Computed values

SrBiO3 (C2/c), As substituting for Bi (site 2 of 2), 1 in 8
functional: HSE06
remark: doubtful: it includes the strain energy of another functional's geometry
substitution energy E_sub: -1.23 eV

rhombohedral ordered Mg₀.₂₅Hg₀.₇₅S₀.₇₅Se₀.₂₅ (No. 160), (112̄0) slab, 8.3 Å film
functional: HSE06
theoretical minimum direct energy gap: 1.896 eV

monoclinic Ti₄Nb₃ (No. 11), V_Ti (q = 0) defect (site 2 of 4), 28-atom cell, Nb-rich
functional: PBEsol
defect formation energy: 1.77 eV

Sr2PdCu4Sb3 (C222), As substituting for Sb (4-fold site), 1 in 9
functional: LDA
DOS near EF (about ±0.4 eV): 0.292 states/eV per atom